DFT results

| Formula | Space group | System | Theory | Result |
|---|---|---|---|---|
| SrCaN₄ | C2 | under 4 GPa | r2SCAN | atomic volume 13.3 Å³ per atom |
| CuAlSTe | I2₁2₁2₁ | - | r2SCAN0 | calculated energy gap 2.63 eV |
| Ir4Rh2NiAl7 | C2/m | - | PBEsol | lowest zone-center optical phonon frequency (negative if imaginary) 95.34 1/cm |
| Cr₅AlSi₄ | P4/mmm | - | PBEsol | calculated energy gap 0.00 eV |
| Mo₄TiSe₈Te₂ | P3m1 | - | HSE06 | calculated energy gap 0.00 eV |
| Hf₄IrNi₃ | R3̄m | - | PBEsol | ΔHf -0.55 eV per atom |
| Y₂Si₂O₇ | Fd3̄m | under uniaxial strain of -0.5% in the [110] direction | r2SCAN | strain energy Es 0.334 meV atom⁻¹; longitudinal stress in uniaxial tension (+) or compression (−) -1.812 GPa |
| Zr₄PbSiN₂ | P2/m | using the Ti₄PbSiN₂ cell parameters | PBEsol | DOS near EF (about ±0.2 eV) 0.353 states/eV per atom; modulus of rigidity (Hill average) 69.71 GPa; Hill-averaged Young's modulus 195.2 GPa; Poisson's ratio from the Hill-averaged bulk and shear moduli 0.400; longitudinal sound velocity vl (polycrystalline) 6.594 km/s; vt (polycrystal) 2.693 km/s |